5-atom Cu cluster on θ-TaN(0001) with a full layer of NH in the sites of the next N, most stable configuration found, no reaction with the surface | r²SCAN+rVV10 (remark: this method missed its lab check; rests on an intact structure that is metastable against reacting with the surface; the program warned about an electronic state; the slab's magnetism may be an artefact; an idealized termination) | splitting energy into 3-atom + 2-atom adsorbed clusters: 1.07 eV
Pt_5 cluster on the hydroxylated (-111) surface of monoclinic HfO2 with 2.3 nm⁻² terminal OH and 2.3 nm⁻² bridging OH, most stable configuration found, no reaction with the surface | r²SCAN+rVV10 (remark: this method missed its lab check; rests on an intact structure that is metastable against reacting with the surface) | splitting energy into 3-atom + 2-atom adsorbed clusters: 2.30 eV